| compound | symmetry | theory | hyperbolic bandwidth [eV] | mean ε2 over 800–2500 nm (interband only, no Drude term) |
|---|---|---|---|---|
| ordered IrSn0.75Ge0.25 | Pm, monoclinic | r2SCAN meta-GGA | 0.00 | 23 |